Simulation summary

An O atom (neighbours Ga at 1.96 Å (which has 5 O), In at 2.16 Å (5 O), In at 2.19 Å (6 O), In at 2.21 Å (4 O); 2.52 Å from the defect) at an O vacancy holding one H (charge +1; as H on metal; the missing O was bonded to 3 Ga; nearest metals Ga at 1.6 Å, Ga at 2.1 Å, Ga at 2.7 Å, Ga at 2.8 Å and In at 3.3 Å) in InGaZnO₄ (amorphous, quench rate = 3 K/ps) was studied in r2SCAN meta-GGA (remark: such values missed their lab check; a learned potential made the glass; includes a lasting rearrangement of the glass; the sign means little, as η is near 1), where its C_Q (e²qQ/h) of ¹⁷O equals 1.84 MHz and its EFG tensor asymmetry equals 0.99.